First-principles data

compound & system & functional & remark & mid-film out-of-plane polarization as a fraction of the bulk value [%] \\
\hline
short-circuited LaNiO3/PbZr0.5Ti0.5O3/LaNiO3 (001) capacitor with a tetragonal P4mm film and LaO-terminated electrodes & 17 cation planes thick, ending in (Zr,Ti)O2, ordered alloy, cubic perovskite LaNiO3 strained to fit the film, abrupt single-domain model & r2SCAN+rVV10 & not checked against measurements; the electrode is strained by up to 5.1%; carriers spilled into the film in r2SCAN+rVV10, so barriers and fields reflect a pinned band edge, not the interface & 82 \\
zero-bias MIM junction of FE Hf0.5Zr0.5O2(001) (Pca2_1) with Mo(110) on both sides & 8 cation planes thick, ordered alloy, bcc Mo strained to fit the film, abrupt single-domain model, polarization counted from cubic fluorite, with Nb in place of the metal of the electrode's first plane at its top interface, polarized away from the top interface & r2SCAN+rVV10 & not checked against measurements & 108 \\
a shorted capacitor of wurtzite Al0.67Sc0.33N (0001) between Mo(110) electrodes & 8 cation planes thick, ordered alloy with zigzag chains of the rarer cation, bcc Mo strained to fit the film, single domain, with Ga in place of all the outermost cations at its top interface, polarized toward the top interface & r2SCAN+rVV10 & not checked against measurements & 105 \\
zero-bias MIM junction of FE ZrO2(001) (Pca2_1) with Mo(110) on both sides & 8 cation planes thick, bcc Mo strained to fit the film, abrupt single-domain model, polarization counted from cubic fluorite, with 1/2 F added for each outermost cation at its top interface, polarized away from the top interface & r2SCAN+rVV10 & not checked against measurements & 97 \\
short-circuited capacitor of tetragonal P4mm PbZr0.5Ti0.5O3(001) with Ir-terminated IrAl(001) electrodes & 17 cation planes thick, ending in (Zr,Ti)O2, ordered alloy, CsCl-type IrAl strained to fit the film, abrupt single-domain model & r2SCAN+rVV10 & not checked against measurements; the electrode is strained by up to 5.7%; carriers spilled into the film in r2SCAN+rVV10, so barriers and fields reflect a pinned band edge, not the interface & 88 \\
ferroelectric Pca2_1 Hf0.5Zr0.5O2(001) film sandwiched between Ti-terminated TiN(111) electrodes under short-circuit conditions & 8 cation planes thick, ordered alloy, rock-salt TiN strained to fit the film, abrupt single-domain model, polarization counted from cubic fluorite, with 1/2 O removed and 1/2 F added for each outermost cation at its top interface, polarized away from the top interface & r2SCAN+rVV10 & not checked against measurements; the film became distorted at an interface & 90 \\
zero-bias MIM junction of FE HfO2(111) (Pca2_1) with Ru(0001) on both sides & 6 cation planes thick, hcp Ru strained to fit the film, abrupt single-domain model, polarization counted from cubic fluorite, with 1/2 O added for each outermost cation at its top interface, polarized away from the top interface & r2SCAN+rVV10 & not checked against measurements & 89 \\
PbZr0.5Ti0.5O3(001) thin-film capacitor (polar tetragonal P4mm phase) with O-terminated RuO2(101) electrodes at zero bias (short circuit) & 11 cation planes thick, ending in (Zr,Ti)O2, ordered alloy, rutile RuO2 strained to fit the film, abrupt single-domain model & r2SCAN+rVV10 & not checked against measurements; the electrode is strained by up to 5.5%; an electrode reconstructed & 78 \\
slab of Pca2_1 Hf0.5Zr0.5O2(111) in contact on both sides with the (111) surface of short-circuited iridium electrodes & 6 cation planes thick, ordered alloy, fcc Ir strained to fit the film, abrupt single-domain model, polarization counted from cubic fluorite, with 1/2 H added for each outermost cation at its top interface, polarized toward the top interface & r2SCAN+rVV10 & not checked against measurements & 101 \\
shorted capacitor of polar (Pca21) Hf0.5Zr0.5O2 (001) on Ti-ended TiN(111) and under Ir(111) & 8 cation planes thick, ordered alloy, rock-salt TiN and fcc Ir strained to fit the film, abrupt single-domain model, polarization counted from cubic fluorite, polarized away from the top interface & r2SCAN+rVV10 & not checked against measurements; the top electrode is strained by up to 6.9%; the film became distorted at an interface & 65 \\
wurtzite Al0.86B0.14N(0001) film sandwiched between N-terminated NbN(111) electrodes under short-circuit conditions & 8 cation planes thick, ordered alloy with zigzag chains of the rarer cation, rock-salt NbN strained to fit the film, single domain & r2SCAN+rVV10 & not checked against measurements; an electrode reconstructed; an interface reacted & 98 \\